DFT results

HSE06 predicts that hydrogen at an interstitial site near the junction of monoclinic-phase HfO$_2$(001) and amorphous SiO$_2$ (4.7 Å into the monoclinic HfO2 from interface 1, bonded to 1 O at charge +1, bonded to 3 Hf at charge -1) (remark: one site in one model; the H stays a proton, with its electrons on the stack's own atoms; this method missed its lab check) has an A$_{iso}$(177Hf) of the atom with the highest spin population, q = 0 of 10.4 MHz.